Computed values

## Mg2Cd3Se3Te2 in #160
r2SCAN+rVV10 results
average electron effective mass: 0.13 m_0

## ZnSnO3 in #30
DFT (LDA) results
average electron effective mass: 0.18 m_0

## AlGa3Ge4O14 in P1
TPSS results
average electron effective mass: 0.32 m_0

## CaLa2ZrO6 in #14
DFT-PBEsol results
average electron effective mass: 1.88 m_0

## LiFeSn2O6 in #146
DFT-PBEsol results
remark: doubtful
average electron effective mass: 3.06 m_0

## Cs2LaBiSe4 in #10
hybrid DFT (HSE06) results
average electron effective mass: 0.33 m_0

## MgAg2GeSe4 in #5
DFT (r2SCAN) results
average electron effective mass: 0.13 m_0

## Pb4Ti2ZrSnO12 in #42
DFT (LDA) results
average electron effective mass: 0.31 m_0

## CsICl6 in #166
DFT (LDA) results
remark: doubtful
average electron effective mass: 0.49 m_0

## YGaI2Cl2 in #2
DFT (LDA) results
remark: doubtful
average electron effective mass: 1.23 m_0

## MgCdHg3Te5 in Imm2
DFT (r2SCAN) results
average electron effective mass: 0.04 m_0

## Sc4HfTiO10 in #38
DFT (r2SCAN) results
remark: doubtful
average electron effective mass: 3.52 m_0

## Li2BaSrSb2 in #164
r2SCAN+D3(BJ)-ATM results
average electron effective mass: 0.39 m_0

## BaHSeI in Cmc21
PBEsol+D3(BJ) results
average electron effective mass: 0.38 m_0

## HgSiO3 in #167
DFT (r2SCAN) results
average electron effective mass: 0.29 m_0

## Tl2MnBr2Cl4 in I4/mmm
DFT-PBEsol results
average electron effective mass: 0.60 m_0